First-principles data

* Mo_4 cluster on α-cristobalite SiO2(101) (2.4 OSiMe3/nm², 2.4 OH/nm²), most stable configuration found, no reaction with the surface: HSE06+D3(BJ)//r2SCAN+rVV10 (remark: the same calculation in r2SCAN+rVV10 missed its lab check; an atom lies within the surface; may include a change of the surface itself; rests on an intact structure that is metastable against reacting with the surface) energy gain per atom on clustering of isolated adatoms (positive if clustering is favourable) 1.67 eV
* CH2NH* fragmentation step giving CH2* + NH* on an Ni(111) slab: RPBE//rev-vdW-DF2 (remark: not checked against measurements) ΔE_rxn (species adsorbed separately) -0.40 eV
* hydrogen-passivated silicon (001) 2×1 surface at +3.0% strain parallel to the surface, reaction Si3H8(g) + H* → SiH3* + Si2H6(g) (exchange with a surface group; the molecule's Si atom gives one of its own H atoms to the leaving group, and takes the surface's) at a surface Si atom, slab model with a 2.51 nm² lateral cell: ωB97M-V//r2SCAN+rVV10 with a CCSD(T) cluster correction (remark: not checked against measurements) energy barrier measured from the adsorbed state 2.02 eV, transition-state energy relative to the separated reactants 1.42 eV, reverse barrier from the adsorbed products 2.03 eV, effective energy barrier including the desorption step (largest climb from any state to any later state) 2.02 eV
* acac* + O* → CH3C(O)CHC(CH2)O* + OH* on the Ru(10-11) surface, acac: acetylacetonate: harmonic transition-state theory on rev-vdW-DF2 (remark: this method missed its lab check on barriers) lg(kf/s⁻¹) at 200 °C, site-normalised, unit coverages 2.1, lg(kf/s⁻¹) at 300 °C, site-normalised, unit coverages 4.0, lg(kf/s⁻¹) at 400 °C, site-normalised, unit coverages 5.4, log10 kb (s⁻¹ per site, unit coverages) at 300 °C 4.2
* adlayer of CH2CHCH2 on the Si termination of CoSi2(111), slab area 1.12 × 10⁻¹⁴ cm² per cell: optB88-vdW//rev-vdW-DF2 (remark: not checked against measurements; the surface itself rearranges; a forced packing, past saturation) ΔEf per adsorbate at 9.0 nm^-2 vs. CH4(g) and H2(g), mean 3.61 eV
* elementary step HF* → F* + H* on O/Rh(111) (O precoverage 11.9 nm⁻²), slab area 1.01 × 10⁻¹⁴ cm² per cell: RPBE//rev-vdW-DF2 activation energy from the adsorbed reactant 1.35 eV, reverse activation energy relative to the separately adsorbed products 0.51 eV, transition-state energy relative to the gas-phase reactant 1.34 eV, transition-state destabilisation relative to the clean surface, both energies referenced to the gas (positive = less stable) 0.58 eV
* MoSi2 in I4/mmm, free-standing 0.77 nm diameter [001] nanowire, 27 atoms per repeat, as Mo9Si18: RPBE on rescaled r2SCAN geometries (remark: this method missed its lab check on elements' work functions) work function 4.32 eV
* TS of the oxidative addition Co(CO)3(g) + Si2H6(g) → Co(SiH3)2(CO)3(g), doublet-state reaction: ωB97X-D3(BJ) breaking-bond distance r(Si–Si) 2.43 Å, Mayer bond-order index for the dissociating Si-Si bond 0.70, Co-Si distance (shorter forming bond) 2.27 Å, Co-Si Mayer bond order (shorter forming bond) 0.59, Co-Si distance (longer forming bond) 2.56 Å, Co-Si Mayer bond order (longer forming bond) 0.41
* non-crystalline Si3N4 with 4.3 surface NH2 and 4.3 surface NH per square nanometer, reaction Mo(C6H6)2 → Mo(C6H6)* + C6H6 at a full inhibitor layer of acetylacetone (enol) (bound by Hacac + NH2* → C5H7O2* + NH3; 3.4 per nm²), less one molecule per cell,, surface cell area 1.16 nm², p = 10 Pa: transition-state theory on HSE06-D3(BJ)//r2SCAN+rVV10 (remark: not checked against measurements; a structure isn't fully relaxed; an unconfirmed saddle; an upper limit; assumes that the by-product leaves freely; its edge-sharing tetrahedra may be unusually reactive; one patch of a glass that a learned potential made; the final products' energy is unknown; the slab has a lower form; with estimated vibrations) base-10 logarithm of the per-site net rate in s⁻¹ at 150 °C, assuming no competing reactions -26.6, base-10 logarithm of the per-site net rate in s⁻¹ at 250 °C, assuming no competing reactions -21.6, base-10 logarithm of the per-site net rate in s⁻¹ at 350 °C, assuming no competing reactions -18.1
* an adlayer of NH3 on Al/Ni-terminated NiAl(110), 0.94 nm² cell: optB88-vdW//rev-vdW-DF2 (remark: not checked against measurements) ΔE_ads per adsorbate (mean, 1.1 nm^-2, negative = exothermic) -0.88 eV, ΔE_ads per adsorbate (mean, 2.1 nm^-2, negative = exothermic) -0.81 eV, ΔE_ads per adsorbate (mean, 3.2 nm^-2, negative = exothermic) -0.72 eV, ΔE_ads per adsorbate (mean, 4.3 nm^-2, negative = exothermic) -0.67 eV, ΔE_ads per adsorbate (mean, 5.3 nm^-2, negative = exothermic) -0.54 eV, ΔE_ads per adsorbate (mean, 6.4 nm^-2, negative = exothermic) -0.45 eV
* Ta(NH)Br* → Ta(HBr)N* on the N-terminated ε-TaN(10-11) surface: rev-vdW-DF2 (remark: this method puts whole depositions too far uphill) ΔE_rxn (species adsorbed separately) 2.31 eV
* 6-atom molybdenum nucleus on the surface of monolayer MoTe2, most stable configuration found, no reaction with the surface: r2SCAN+rVV10 (remark: this method missed its lab check; an atom lies within the surface; includes the cost of raising sunken adatoms to the surface; rests on an intact structure that is metastable against reacting with the surface) energy gain per atom on clustering of isolated adatoms (positive if clustering is favourable) 0.01 eV, detachment energy of one atom to an isolated adatom 1.14 eV